Crystal; Space group; Case; Functional; Remark; Result
PbSi4C3Ge2; Imm2; -; PET-OMAD-S (machine-learned potential); doubtful: it includes the strain energy of another functional's geometry; formation energy 0.26 eV/atom
WTiSi2C4; P3m1; P3m1 order with 40% unlike pairs; GGA-PBEsol; doubtful: the average over energy may be far from the value at the Fermi level itself, and can even change the other way; density of states within about 0.4 eV of the Fermi level 0.271 states/eV per atom